Simulation summary

## orthorhombic Cr₅Co (No. 65)
MEAM (force field) results
volume: 11.6 Å³ per atom

## orthorhombic Au₂GaSn₂ (No. 36), uniaxial [010] strain of -2.4%
MACE-MPA-0 (machine-learned potential) results
energy relative to the unstrained cell: 1.496 meV/atom
uniaxial stress, positive in tension: -0.756 GPa